Calculations on a Cl atom (bonded to Hf; one of 4 alike) of intact adsorbed HfCl4 on Si(100)-(2×1), with one F on each dimer atom (coverage 0.85 per nm²) with r²SCAN+rVV10 (remark: at best metastable, as a reacted form is lower) yield a bonded Cl–Hf distance of 2.30 Å and a height z (z = 0 at the top heavy atom of the adsorbate-free surface) of 3.0 Å.

With r²SCAN+rVV10, we obtain for a Cl atom (in Cl3GaHHfO2; bonded to Hf; one of 3 alike) of the adsorbed product of the step Ga-O-H* + HfCl4 → Ga-O-HfCl3* + HCl (earlier: GaMe3 binds at O-H and loses Me as CH4, then H2O replaces the grafted group's Me with OH, releasing CH4 (twice)) on α-cristobalite SiO2(101) with 4.9 single silanols per nm² (coverage 0.61 per nm²) (remark: the product may have lower forms) a bonded Cl–Hf distance of 2.37 Å and a height z (z = 0 at the top heavy atom of the adsorbate-free surface) of 1.1 Å.